Computed values

Within PBE0, a neutral missing sulfur atom in Tl$_3$NbS$_2$Se$_2$ in Fmm2 (32-atom cell) (remark: doubtful) is found to have a calculated largest E$_g$ near the Fermi energy of 1.837 eV. LuTiB$_2$O$_6$ in R-3 was studied in DFT-PBEsol, where its magnetization M equals 0.1 Bohr magnetons per atom. TaNbW$_2$Se$_8$ in Pmm2 was studied in GFN1-xTB (tight binding), where its mean density of states in a window of roughly ±0.4 eV centred on E$_F$ equals 0.473 states/eV per atom. A zinc substitutional on gallium in CuAu-type InGaAs$_2$ (1 in 8) was studied in DFT-PBEsol (remark: doubtful), where its ΔE$_{sub}$ equals 0.6 eV. Within r²SCAN+D3(BJ)-ATM, a sheet of NbMoReS6 in Cm (2 layers) is found to have an energy of cleavage of 0.3 J m⁻². Within r²SCAN+rVV10, a fluorine substitutional on sulfur in 2H-tungsten disulphide in P6$_3$/mmc (under +2.4% of biaxial strain in the (0001) plane, 1 in 16) (remark: doubtful) is found to have a M$_{tot}$ per cell of 1 μ_B and a maximum atom-resolved spin moment of 0.204 μ_B. A cadmium substitutional on bismuth in BiRuO$_3$ in R3c (1 in 6) was studied in DFT-PBE, where its mean density of states in a window of roughly ±0.4 eV centred on E$_F$ equals 0.675 states/eV per atom. Within DFT (LDA), Si$_4$C$_2$SnGe in I-4 is found to have a Hill shear modulus of 91.29 GPa, a VRH-averaged elastic modulus E of 221.4 GPa, a maximum zone-centre phonon frequency ω$_{max}$ of the modelled cell of 694.0 cm⁻¹, a VRH Poisson's ratio of 0.213, a speed of sound (longitudinal, polycrystalline) of 7.509 km s⁻¹ and a transverse sound velocity v$_t$ of the polycrystalline aggregate of 4.536 km s⁻¹.